- baddeleyite-type hafnium(IV) oxide, complex formed by a magnesium dopant on a hafnium site and an oxygen-site vacancy (Mg_Hf–V_O), charge -1, spin 1/2, on the O site with 3 Hf at a mean 2.08 Å, about C1 symmetry, nucleus: Hf with 6 O at 2.04 to 2.23 Å, 3.39 Å from the atom with the most spin: r2SCAN on HSE06 geometries (remark: hardly checked against measurements for such a metal; the orbital term is left out, and may be large; the isotropic part lacks core polarization) isotropic component of the ¹⁷⁷Hf hyperfine tensor 124 MHz, axial hyperfine constant b of hafnium-177 with A∥ = a + 2b 10.1 MHz